Computed values

At the DFT-r2SCAN level, α-MoSi2 [I4/mmm, #139] shows an energy of formation of -0.5 eV/atom. Experimentally, MoSi2 (I4/mmm) has a formation enthalpy of -131.8 kJ/mol (tetragonal, 298 K).
According to r2SCAN+rVV10 with HSE06 band edges, a Bi2TeO6(010)/SrO(100) heterostructure has a valence offset (film less substrate) of 0.216 eV and a conduction offset (film less substrate) of -1.59 eV.
At the r2SCAN with HSE06 band edges level, InAs(110) with a HfSi2 overlayer (remark: this method failed a lab check: a barrier's change between two contacts on one III–V crystal; this method failed a lab check: a barrier's change between two nitrides or other such compounds on Si or Ge) shows an electron barrier of -0.278 eV and a hole barrier of 0.528 eV.
According to G0W0 from r2SCAN (with r2SCAN's spin-orbit coupling added), Ba3Mo2O9 [R-3c, #167] has a calculated least direct gap by G0W0 with spin-orbit coupling of 4.81 eV and a calculated excess of the least direct gap over the band gap by G0W0 with spin-orbit coupling of 0.04 eV.
At the r2SCAN+rVV10 level, a film of LaSe(100) on MgWO4(010) shows a shortest distance across of 2.35 Å and an interface dipole of -1.23 eV.
According to r2SCAN+rVV10, a film of Cu(111) on Sb2Te3(0001) (remark: this method failed a lab check: work of separation) has a work of separation of 1.11 J/m².
According to r2SCAN+rVV10, a film of Mo(110) on cubic ZrO2(111) (remark: this method failed a lab check: work of separation) has a work of separation of 1.76 J/m².
According to r2SCAN+rVV10, P6/mmm YSi2(10-11) on Cmce CoGe2(201) has a work of separation of 1.99 J/m², a shortest distance across of 2.17 Å and a contact potential of -0.643 eV.